First-principles data

monoclinic ZrO$_{2}$, W replacing Zr (W$_{\mathrm{Zr}}$), charge -1, spin 3/2, about C1 symmetry, nucleus: O with 3 Zr at 2.09 to 2.16 Å, 2.76 Å from the atom with the most spin; r²SCAN on HSE06 geometries (remark: in a test radical the isotropic part was over 25% off the all-electron value); ¹⁷O hyperfine coupling (A$_{xx}$ + A$_{yy}$ + A$_{zz}$)/3: -14.3 MHz; anisotropic ¹⁷O hyperfine coupling constant b (A∥ = a + 2b): -1.64 MHz
reaction IrCp(CO)2* → Ir(CO)2* + (Cp)* on Ir(211) precovered with 7.7 CO per nm², slab cell with a surface area of 1.82 nm²; harmonic transition-state theory on optB88-vdW//rev-vdW-DF2 (remark: the same calculation in rev-vdW-DF2 missed its lab check on clean surfaces' barriers; an adsorbate's ring lies on the surface, and has nearly left its metal; an adsorbed state may be short-lived; the saddle has no imaginary mode on a rigid slab; may be too fast, as any rise to the separated fragments isn't counted); base-10 logarithm of the forward reaction rate constant in s⁻¹ at 200 °C: 12.2; base-10 logarithm of the forward reaction rate constant in s⁻¹ at 300 °C: 12.3; base-10 logarithm of the forward reaction rate constant in s⁻¹ at 400 °C: 12.4
Ge on Hf's site near the interface of monoclinic HfO2(001) on amorphous SiO2, d = 0.5 Å from interface 2 into the monoclinic HfO$_{2}$ layer, site with 7 O nearest neighbours; r2SCAN meta-GGA (remark: one site in one model; the same calculation in HSE06 missed its lab check); effective Hubbard correlation energy U of the defect at charge -1: -0.64 eV
GaN(0001) with its top Ga layer fully capped by OH and H$_{2}$O in a 3:1 ratio, Si atom (in Cl5Si2; bonded to 3 Cl and Si) of the adsorbed product of the step O-H* + Si2Cl6 → O-Si(SiCl3)Cl2* + HCl (SiCl3 = trichlorosilyl), at a coverage of 0.95/nm²; HSE06 ΔSCF on r²SCAN+rVV10 geometries (remark: its lab check passed, but had no case like this; the slab has an unscreened polarization field; the surface is metastable, as it has a lower form; the slab's own field lowers the top's lines by roughly 0.2 eV against the substrate's; the product may have lower forms); Si 2p3/2 binding energy (referenced to the vacuum level of the adsorbate-free surface, calibrated to one measured line): 107.63 eV
ZrC (Fm-3m), dissolved In, rich limits set by the pure elements or spontaneous vacancies, ignoring other compounds; PBEsol on r²SCAN geometries (remark: not checked against measurements); activation energy for interstitial diffusion at equilibrium under Zr-rich conditions, referenced to the most stable site: 7.29 eV; activation energy for interstitial diffusion at equilibrium under C-rich conditions, referenced to the most stable site: 7.49 eV
rhombohedral LaAlO$_{3}$, F–H complex (F$_{\mathrm{O}}$–H$_{\mathrm{i}}$), charge 0, atom: F with 1 Al at 1.85 Å, 1 O at 2.34 Å and 3 La at 2.35 to 3.13 Å, part of the defect; HSE06 ΔSCF on r²SCAN geometries (remark: such values missed their lab check, which had only other elements); F 1s binding energy minus that of fluorine substituting for oxygen in charge state +1: -1.08 eV
amorphous phase of In-Ga-Zn-O with 2:1:3 cation stoichiometry, O atom (bonded to 3 In and 1 Zn; 3.80 Å from the defect) at an O vacancy (charge 0; the missing O was bonded to 2 In and 2 Zn; nearest metals In at 1.6 Å, Zn at 1.8 Å, In at 2.3 Å, Zn at 2.5 Å and Zn at 3.4 Å); HSE06 on r²SCAN geometries (remark: such values missed their lab check; a learned potential made the glass); nuclear quadrupole coupling constant C_Q of ¹⁷O: 2.31 MHz
monoclinic HfO$_{2}$, C–Y complex (C$_{\mathrm{O}}$–Y$_{\mathrm{Hf}}$), most stable geometry for each charge state; r2SCAN meta-GGA (remark: the supercell may bias an open shell's anisotropy; not checked against measurements); lowest principal value of the elastic dipole tensor for q = +2, E$_{F}$ = E$_{VBM}$ (positive = expansive): -1.2 eV; P$_{2}$ (principal elastic dipole components ordered P$_{1}$ ≤ P$_{2}$ ≤ P$_{3}$, positive = expansive), q = +2, E$_{F}$ = E$_{VBM}$: 11.2 eV; largest eigenvalue of the defect force-dipole tensor at charge +2, with the Fermi level at the valence band edge (positive when the defect expands the lattice): 12.9 eV
ordered Hf$_{0.5}$Zr$_{0.5}$O$_{2}$ (Pc), Sc–Ti complex (Sc$_{\mathrm{Hf}}$–Ti$_{\mathrm{Hf}}$), polar orthorhombic phase, Hf and Zr in alternate (001) planes, charge 0, spin 1/2, about C1 symmetry, nucleus: Hf with 7 O at 2.02 to 2.41 Å, 4.68 Å from the atom with the most spin; HSE06 hybrid DFT (remark: a lower, rearranged state exists); atomic spin population (Voronoi partitioning): 0.001 electrons
(111) CdF$_{2}$ surface, reaction Cd* + 2 F* + SiI4(g) → Cd vacancy + CdFI(g) + SiFI3(g) at a top Cd atom (originally bonded to 7 F), 1.50 nm² slab cell; rev-vdW-DF2//r²SCAN+rVV10 (remark: r2SCAN+rVV10 missed its lab check on which materials etch); overall ΔE per removed atom: 2.08 eV
hydroxylated bixbyite In2O3(111), with 3.4 bridging OH per nm², In atom (in C2H6In; bonded to 2 C, and to 2 O of the surface) of the adsorbed product of the step O-H* + InMe3 → O-InMe2* + CH4, coverage 0.56 per nm²; PBEsol ΔSCF on r²SCAN+rVV10 geometries (remark: its lab check passed, but had no case like this; its calibration, in a metal, may not carry over; the product may have lower forms); In 3d5/2 binding energy (referenced to the vacuum level of the adsorbate-free surface, calibrated to one measured line): 448.73 eV
TiSi$_{2}$ (Fddd), random distribution of W on the Ti sublattice, 11.9 defects per 100 lattice sites, i.e. 36% of the Ti sublattice; DFT (PBEsol); shortest W–W distance: 3.15 Å; minimum interatomic distance r$_{min}$ for W-Ti pairs: 3.12 Å; minimum interatomic distance r$_{min}$ for W-Si pairs: 2.53 Å; shortest Ti–Ti distance: 3.12 Å; minimum interatomic distance r$_{min}$ for Ti-Si pairs: 2.51 Å; shortest Si–Si distance: 2.47 Å